Computed values

NbV2Si [P42/mmc], (001) surface; r²SCAN; surface energy 2.2 J/m^2
rhombohedral Sc$_{2}$ZrSnO$_{6}$ [R3, No. 146]; HSE; calculated smallest direct band-gap energy E$_{g}$,dir 3.31 eV; calculated band gap in the presence of spin-orbit coupling 3.24 eV
Ti15MnC13 [R3m, #160]; r²SCAN; largest atom-resolved magnetic moment 3.09 μB; magnetic polarization J 0.00 T; magnitude of the spin polarisation of the Fermi-level density of states 0.00 %; FM stabilisation energy against the most favourable competing order -8.5 meV per magnetic atom
orthorhombic magnesium metaborate (MgB$_{2}$O$_{4}$) [Pccn, No. 56]; r²SCAN; E$_{f}$ -2.7 eV per atom
triclinic Zr$_{2}$GeO$_{6}$ [P$\bar{1}$, No. 2]; r²SCAN; E$_{f}$ -3.1 eV per atom
orthorhombic CoRh$_{2}$Sb$_{3}$ [Pnma, No. 62], spin-unpolarized; r2SCAN+rVV10; E$_{f}$ -0.3 eV per atom
trigonal KNa$_{2}$Sc$_{2}$TiSe$_{6}$ [P31m, No. 157]; r²SCAN; density ρ 4.12 g/cc; formation energy ΔE$_{cp}$ relative to the most competing phases 10 meV per atom; energy of cohesion 4.28 eV per atom
monoclinic MnVSiO$_{5}$ [Cc, No. 9]; HSE; calculated VBM–CBM gap 2.5 eV
ThGaSi [I41md]; r²SCAN; shear modulus of elasticity 42 GPa; E-modulus 111 GPa
monoclinic TbZrVO$_{6}$ [C2, No. 5]; r²SCAN (remark: 4f moments left out); net spin moment 0.0 Bohr magnetons per atom
rhombohedral TiSnSi$_{2}$Se$_{6}$ [R3, No. 146]; r2SCANh; calculated VBM–CBM gap 1.3 eV
monoclinic Mn$_{7}$Se$_{8}$ [C2/m, No. 12]; GGA-PBEsol; E$_{f}$ -0.4 eV per atom